Formula & Case & Theory & Substitution energy [eV] \\
\hline
MAX-phase V$_{2}$GaC & Nb incorporated on the Ga sublattice ($\mathrm{Nb_{Ga}}$), 1 in 8 & GGA-PBEsol & 0.94 \\